## Ba2HfO4 [I4/mmm]
DFT-HSE06 results
magnetic moment per atom: 0.00 μB/atom

## hexagonal GdBeB [P6$_{3}$/mmc]
DFT-r2SCAN results
magnetic moment per atom: 2.47 μB/atom

## orthorhombic K$_{2}$NiP$_{2}$ [Pnma]
DFT-r2SCAN results
magnetic moment per atom: 0.00 μB/atom

## double perovskite Sr$_{2}$InTaO$_{6}$
DFT-PBE results
magnetic moment per atom: 0.00 μB/atom

## orthorhombic Ca$_{2}$Pt$_{2}$Tl [Immm]
DFT-r2SCAN results
magnetic moment per atom: 0.00 μB/atom

## monoclinic zinc metavanadate (ZnV$_{2}$O$_{6}$) [C2/m]
DFT-PBE results
magnetic moment per atom: 0.00 μB/atom

## hexagonal Sc$_{5}$Pt$_{3}$ [P6$_{3}$/mcm]
DFT-r2SCAN results
magnetic moment per atom: 0.00 μB/atom

## tetragonal LuTiSn [I4/mmm]
DFT-r2SCAN results
magnetic moment per atom: 0.60 μB/atom